harmonic transition-state theory on r2SCAN+rVV10//rev-vdW-DF2 run on CCHCHCHC* + O* -> CCHCCHC* + OH* on Co (0001) (remark: the same calculation in rev-vdW-DF2 missed its lab check on barriers; its magnetic state may differ from rev-vdW-DF2's) finished: log10 of the forward rate constant in s⁻¹ at 200 °C, per site at unit coverages = -5.4, log10 of the forward rate constant in s⁻¹ at 300 °C, per site at unit coverages = -2.3, log10 of the forward rate constant in s⁻¹ at 400 °C, per site at unit coverages = 0.0, common logarithm of the rate constant of the back reaction in s⁻¹ per site, at 300 °C and unit coverages = 4.9
PBE0-D3(BJ)//ωB97X-D3(BJ) run on dissociation of MoO2F2 into MoO2F and F in the gas phase (remark: not checked against measurements) finished: BDE(0 K) = 5.54 eV
rev-vdW-DF2 run on H-transfer step from adsorbed CHCHCHCHCH to the Cu(111) surface, CHCHCHCHCH* → CHCHCHCCH* + H* (remark: the barrier may be too low, as DFT didn't follow the whole path) finished: transition-state C–H bond length for the bond being broken = 1.72 Å, magnitude of the TS imaginary frequency with the slab atoms held fixed = 613 cm^-1, net Bader charge of the adsorbate at the transition state = -0.95 e, ZPE(TS) − ZPE(reactant state) = -0.18 eV
LAK on r2SCAN geometries run on amorphous InGaZnO4 of low density (5.24 g/cm³), Zn atom (bonded to 4 O; 3.40 Å from the defect) at interstitial H (charge -1; as H on metal; nearest metals Zn at 1.6 Å, Zn at 1.7 Å, In at 3.3 Å, Zn at 3.4 Å and Zn at 3.4 Å) (remark: such values missed their lab check; a learned potential made the glass; usually not the lowest form at this charge) finished: ⁶⁷Zn quadrupolar coupling constant C_Q = -16.5 MHz
r²SCAN run on amorphous phase of In-Ga-Zn-O with 1:3:6 cation stoichiometry, Zn atom (bonded to 5 O; 3.81 Å from the defect) at interstitial H (charge +1; as a hydroxyl; nearest metals Ga at 2.4 Å, Zn at 2.4 Å, Zn at 2.6 Å, Ga at 3.2 Å and Zn at 3.4 Å) (remark: such values missed their lab check; a learned potential made the glass) finished: ⁶⁷Zn quadrupolar coupling constant C_Q = -26.0 MHz, asymmetry parameter of the nuclear quadrupole interaction = 0.78
GGA-PBEsol run on Si substituting for Mo at the asymmetric 60° grain boundary (-9 3 4)/(-5 -1 20) in C11b MoSi2, most stable configuration found, antisite areal density 1.66 nm⁻² (remark: not checked against measurements) finished: total segregation energy divided by the number of antisite atoms (from substitutional sites in bulk MoSi2, negative if bound) = -4.50 eV
harmonic transition-state theory on RPBE//rev-vdW-DF2 run on the reaction CH3CH2CH3* → CH3CH2CH2* + H* on Si-terminated CoSi2(111) (remark: the reactant is unbound in this method, so this means little) finished: lg(k_fwd/s⁻¹) at 200 °C = -2.0, lg(k_fwd/s⁻¹) at 300 °C = 0.4, lg(k_fwd/s⁻¹) at 400 °C = 2.2
r2SCAN+rVV10//rev-vdW-DF2 run on 1,3-CHD* → cyclo[CH2CHCHCHCHCH]* + H* on the Rh(111) surface, chd: 1,3-cyclohexadiene (remark: not checked against measurements; the slab's lower magnetic state isn't used) finished: reaction energy with each species adsorbed separately = -0.73 eV
B2GP-PLYP-D3(BJ)//ωB97X-D3(BJ) run on ion-pair process e⁻ + Ru(CO)(NH3) → [Ru(CO)]⁻ + [NH3]⁺ + e⁻ (gas phase) (remark: not checked against measurements; spin-contaminated) finished: thermochemical onset at 0 K = 10.26 eV
ωB97M-V//ωB97X-D3(BJ) run on reaction WCl3Br⁺(g) → WCl3⁺(g) + Br(g) (remark: not checked against measurements; a ground state's spin is unsure) finished: E_diss at 0 K = 3.23 eV
ωB97M-V/C-PCM//B3LYP-D4 with no outer waters and a literature proton hydration energy run on the aqueous equilibrium [PtCl(H2O)3]⁺ ⇌ [PtCl(OH)(H2O)2] + H⁺ (remark: the same calculation in ωB97M-V/SMD missed its lab check) finished: acid dissociation constant (pKa) at 25 °C = -3.1
r2SCAN+rVV10 run on single strontium adatom on suspended monolayer MoS2 (1H polytype) without defects, saddle-point geometry for through-sheet diffusion finished: deformation energy of the sheet = 11.12 eV
r2SCAN + a wind-force scattering model run on Ti5Si3 (P63/mcm), jump of one host Si atom into a neighboring Si vacancy, 3.02 Å jump with fractional vector -0.22, 0, 0.5 (remark: this method missed its lab check; may be far off, as the crystal has few carriers; not relaxed in its magnetic state; its sign is often wrong in transition metals) finished: electron-wind coefficient K = Z*_wind ρ for current along the jump (negative for a push along the electron flow) = -197 micro-ohm cm, product of resistivity and wind effective charge number, K, current along the c axis (negative if the atom is pushed with the electrons) = -365 micro-ohm cm, electromigration wind-force coefficient K, Z*_wind·ρ, current ⊥ c (negative when the force is along the electron flow) = 228 micro-ohm cm
DD-r2SCAN run on diamond cubic silicon (Fd-3m, cubic), As_Si-Vac_Si associate, spin-polarized, total moment 1 μB at charge state 0 and 0 μB at charge state -1 (remark: the spin is unsure; a lower electronic state was found; other motions may carry the capture; the carrier moves to other atoms on the way, and a lower barrier may exist; such barriers missed their lab check, and real ones can be far lower) finished: Eb (Marcus), hole capture, q = -1 = 0.26 eV
ωB97X-D3(BJ) run on gaseous SnHBr⁻, doublet, anion of: bromohydridotin finished: stockholder (Hirshfeld) charge on Sn = -0.35 e, stockholder (Hirshfeld) charge on H = -0.19 e, stockholder (Hirshfeld) charge on Br = -0.46 e, net Hirshfeld spin population at the Sn site = 0.92, net Hirshfeld spin population at the H site = 0.03, net Hirshfeld spin population at the Br site = 0.06
transition-state theory on optB88-vdW//r2SCAN+rVV10 run on bare molybdenum(110), butanoic acid adsorbed, surface cell area 1.12 nm², p = 10 Pa (remark: not checked against measurements) finished: log10 θeq of the intact molecule at 250 °C, neglecting reactions = 0.0
RPBE//r2SCAN+rVV10 run on OH-terminated α-cristobalite SiO2(101) (4.9 single silanols/nm²), etch step (*NH)2(*O)SiF + HF(g) + HF(g) → (*NH)(*O)SiF2···*NH2 + HF(g) (HF adding across the Si-N back bond, with a second HF as the proton's relay; NH in place of two of the site's O neighbours), periodic surface cell, 1.63 nm² in area (remark: r2SCAN+rVV10 missed its lab check on barriers; a higher saddle may lie on the way; the saddle covers only a later part of the step; the saddle covers only part of the step) finished: reverse barrier from the adsorbed products = 0.28 eV
ωB97M-V//PBE0-D3(BJ) run on gas-phase reaction BiCl2(NHMe) → BiCl2 + NHMe (remark: not checked against measurements) finished: BDE at 298 K = 204.2 kJ/mol, Gibbs energy change on reaction at 298 K and 1 bar = 154 kJ/mol, Gibbs energy change on reaction at 500 K and 1 bar = 119 kJ/mol, Gibbs energy change on reaction at 700 K and 1 bar = 84 kJ/mol
r2SCAN+rVV10 run on single sodium atom on free-standing graphene with a triple vacancy, saddle-point geometry for through-sheet diffusion finished: absolute out-of-plane displacement from the sheet mid-plane = 0.11 Å, atoms-in-molecules (AIM) charge on Na = 0.84 e, local magnetic moment on the Na atom from Hirshfeld partitioning = 0.09 μ_B, total spin moment M_tot = 1 μ_B, nearest-neighbour Na–C distance = 2.03 Å, deformation energy of the sheet = 0.78 eV
r²SCAN run on O-enriched TiN(001)/monoclinic HfO2(010)/TiN(001) heterostructure (O excess of 7.5 nm⁻²), Hf atom (bonded to 7 O at 2.04 to 2.38 Å; 2.1 Å from the defect's centre; 3.2 Å into the monoclinic HfO2(010) from the electrode's outer plane) at an O vacancy (2.1 Å into the monoclinic HfO2(010) from the electrode's outer plane) in a stack (remark: one small model of the interface; includes a wider rearrangement of the stack) finished: Bader partial charge q of hafnium (ground state) = 2.73 e, increase in electron population on the core-hole atom from states within about 1 eV of the Fermi energy = 0.31
r²SCAN run on amorphous In-Ga-Zn oxide (In:Ga:Zn = 1:1:4), Zn atom (bonded to 4 O; 3.05 Å from the defect) at an O vacancy holding one H (charge -1; as H on metal; the missing O was bonded to 1 In, 1 Ga and 2 Zn; nearest metals Zn at 1.6 Å, In at 1.6 Å, Zn at 2.1 Å, Zn at 2.4 Å and Ga at 2.9 Å) (remark: not checked against measurements; a learned potential made the glass; it may ionize in a larger cell; metals trap two of the electrons, and in HSE06 such forms are almost never as stable as charge +1; without the cell's charged background, about 0.2 eV higher per unit of positive charge; with the core hole its sign may differ) finished: Zn 1s binding energy shift in the initial-state approximation, relative to the Zn mean in the pristine film = 0.16 eV, initial-state chemical shift of the Zn 1s XPS binding energy from the same atom's defect-free value = -0.15 eV
HSE06-D3(BJ) on r2SCAN+rVV10 geometries run on R-stacked 2L-MoSe2 halfway along the sliding coordinate connecting the AbA BcB and AbA CaC states, compressed along the stacking direction at 1 GPa, stacking written bottom first, anions in caps (remark: not checked against measurements; sensitive to the layer spacing, which this method didn't relax) finished: total energy (enthalpy under pressure) referenced to AbA BcB stacking = 36.95 meV per unit cell
B2GP-PLYP-D3(BJ)//ωB97X-D3(BJ) run on gaseous Zn(MeCp)⁺, singlet, cation of: (methylcyclopentadienyl)zinc finished: electronic energy of the triplet state with respect to the singlet state = 0.32 eV
r2SCAN+rVV10 run on rocksalt GaN co-doped with 8.33% Mg on the cation sublattice and 8.33% O on the anion sublattice, relaxed lattice parameters and positions (zero stress), one Ga44Mg4N44O4 SQS, no configurational averaging (remark: this method missed its lab check) finished: energy relative to the wurtzite phase = 737.3 meV per formula unit
ωB97M-V//ωB97X-D3(BJ) run on gaseous CuCl(SMe2), name: chloro(dimethyl sulfide)copper finished: cation relaxation energy (E_relaxed − E_neutral geometry) = -0.11 eV
r2SCAN+rVV10 run on HCl adsorbed on hydroxylated anatase TiO2(001) with 4.7 × 10¹⁴ terminal OH per cm², molecular adsorbate, areal density 0.78 nm⁻² (remark: the real surface's reconstruction is left out) finished: energy cost of deforming the surface to its adsorbed geometry = 0.12 eV, molecular deformation energy on adsorption = 0.12 eV, interaction energy of the deformed adsorbate and surface = -0.77 eV, nonlocal vdW term of the adsorption energy = -0.10 eV, change in zero-point vibrational energy on adsorption = 0.04 eV, highest harmonic wavenumber of the adsorbate = 1783 cm^-1
transition-state theory on RPBE//r2SCAN+rVV10 run on β-Si3N4(0001) with 6.0 NH2 and 6.0 NH per nm², etch step (*N)2(*NH)Si(NH2) + HI(g) → (*N)2(*NH)SiI + NH3(g) (HI replacing NH2), 1.50 nm² cell (remark: r2SCAN+rVV10 missed its lab check on barriers; a higher saddle may lie on the way; the saddle covers only a later part of the step; the saddle may be that of another motion) finished: log10 of the pseudo-first-order rate constant in s⁻¹ per free site, from the gas at 1 Torr and 25 °C = -17.8, log10 of the pseudo-first-order rate constant in s⁻¹ per free site, from the gas at 1 Torr and 250 °C = -8.8, log10 of the pseudo-first-order rate constant in s⁻¹ per free site, from the gas at 1 Torr and 600 °C = -3.9, log k (k in s⁻¹) for barrier crossing from the initial state at 25 °C = -17.5, log k (k in s⁻¹) for barrier crossing from the initial state at 250 °C = -4.0, log k (k in s⁻¹) for barrier crossing from the initial state at 600 °C = 3.2
HSE run on α-aluminum fluoride (R-3c, rhombohedral), Mo_i defect (remark: a lower state may be missing; this method missed its lab check on levels) finished: emission bandwidth at 300 K for hole capture by a center of charge +1 = 0.82 eV
r2SCAN on HSE06 geometries run on cubic diamond (carbon), As_C-Vac_C associate, charge 0, spin 1/2, about C2h symmetry, nucleus: C with 3 C at 1.51 to 1.55 Å and 1 As at 1.99 Å, 2.74 Å from the atom with the most spin, mean of 2 alike finished: spin density integrated over the atom's Voronoi cell = -0.016 electrons
one-shot HSE06 on r2SCAN+rVV10 orbitals and geometries run on unsupported 3-cation-layer (110) slab cleaved from ferroelectric o-Hf0.5Zr0.5O2 (Pca21), polar c axis, layer-by-layer Hf/Zr ordering, no adsorbates (remark: not checked against measurements) finished: bulk energy of the parent phase with respect to monoclinic P21/c bulk = 66.7 meV per cation
LDA on r2SCAN+rVV10 geometries run on free-standing (100) slab of antipolar orthorhombic (Pbca) HfO2 with 6 cation layers, indices for (a, b, c) = (10.0, 5.2, 5.0) Å, 4 H2O(ads) per 26 Å² on each side (remark: the same calculation in r2SCAN+rVV10 missed its lab check) finished: surface energy σ (mean of both faces, relative to the crystal and free H2O at 0 K) = -1.81 J/m², total-energy change on adsorption per H2O added to the pristine slab (negative if stabilizing) = -1.633 eV
PBEsol (partly with r2SCAN force constants) + T-matrix and Boltzmann transport run on zinc blende aluminum antimonide, O_i defect, 1×10²⁰ cm⁻³ of defects in the -2 charge state, neglecting phonon-carrier scattering (remark: the same calculation in r2SCAN missed its lab check on dopants that give free carriers; the defect's scattering is probably a little low) finished: ⟨τph-def⁻¹⟩ at 0.5 THz = 0.18 ns⁻¹, ⟨τph-def⁻¹⟩ at 1 THz = 4.0 ns⁻¹, ⟨τph-def⁻¹⟩ at 1.5 THz = 71 ns⁻¹, ⟨τph-def⁻¹⟩ at 2 THz = 110 ns⁻¹, ⟨τph-def⁻¹⟩ at 3 THz = 150 ns⁻¹